Simulation summary

## IInTe in P21/c, monoclinic
HSE06 results
calculated smallest direct gap: 2.31 eV

## BaSb2SnTe5 in P3m1, trigonal
HSE06+D3 results
calculated smallest direct gap: 0.62 eV
ρ_calc: 6.46 g/cm³
energy relative to the most stable decomposition products: 74 meV per atom

## SiCH2Br2 in Ima2
HSE06 results
calculated smallest direct gap: 5.63 eV

## Cl4PbSn in P21/m, monoclinic
r²SCAN+rVV10 results
calculated smallest direct gap: 3.72 eV